Calculated properties

amorphous-phase InGaZnO₄, Zn atom (bonded to 4 O; 2.97 Å from the defect) at an O vacancy (charge +2; the missing O was bonded to 1 Ga and 2 Zn; nearest metals Zn at 2.3 Å, Zn at 3.0 Å, Ga at 3.4 Å, Zn at 3.5 Å and Ga at 3.6 Å)
functional: r²SCAN
remark: not checked against measurements; a learned potential made the glass; includes a lasting rearrangement of the glass; without the cell's charged background, about 0.2 eV higher per unit of positive charge; with the core hole its sign may differ
initial-state Zn 1s binding-energy shift (relative to its element's mean in the defect-free film): -0.06 eV
initial-state Zn 1s binding-energy shift (relative to the same atom without the defect): 0.04 eV